Calculations on an added Si atom (bonded to 3 N at 1.78 to 1.86 Å and 2 O at 1.83 to 1.86 Å; in the electrode's outer plane that the polarization points towards) at Si on Ti's site (in the electrode's outer plane that the polarization points towards) in a stack of TiN(111)/orthorhombic Hf₀.₅Zr₀.₅O₂/TiN(111) stack with 5.6 additional O atoms per nm² with r2SCAN ΔSCF (remark: atoms' shifts narrowly missed their lab check; one small model of the interface; the oxide has a head-to-head domain wall; the oxide's binding energies are probably too high) yield a Si 2p CEBE (zero at E_F, scale calibrated to one measured line) of 102.38 eV.